Computed values

According to HSE06 hybrid DFT, AgCu₂LiBa₄As₄ (space group Cm, #8) has a mean interatomic distance between lithium and its 4 nearest neighbouring atoms of 2.442 angstrom and a mean interatomic distance between silver and its 4 nearest neighbouring atoms of 2.525 angstrom.
At the r2SCAN meta-GGA level, PtLi₂Na₂O₄ (space group Cm, #8) shows a mean interatomic distance between lithium and its 4 nearest neighbouring atoms of 2.103 angstrom and a mean interatomic distance between sodium and its 4 nearest neighbouring atoms of 2.256 angstrom.
According to HSE06 hybrid DFT, Li₃Cs₂Br₅ (space group C2/m, #12) has a mean interatomic distance between lithium and its 4 nearest neighbouring atoms of 2.634 angstrom.
At the DFT (PBEsol) level, CuLiMgSiSTe₃ (space group P1, #1) shows a mean interatomic distance between lithium and its 4 nearest neighbouring atoms of 2.624 angstrom.
At the HSE06 hybrid DFT level, Li2Pb2S3 (space group C2/m) shows a mean interatomic distance between lithium and its 4 nearest neighbouring atoms of 2.462 angstrom.
At the DFT (PBEsol) level, HgAgLiSiSe₄ (space group Pc, #7) shows a mean interatomic distance between lithium and its 4 nearest neighbouring atoms of 2.516 angstrom and a mean interatomic distance between silver and its 4 nearest neighbouring atoms of 2.604 angstrom.